Simulation summary

crystal	system	method	remark	distance between Mg and its nearest neighbor Te in the -3 charge state [Å]	Mg displacement from the ideal lattice site, charge state -3 [Å]
2H-MoTe$_{2}$	magnesium at the molybdenum position	HSE06 hybrid DFT	this charge state isn't settled	2.80	0.09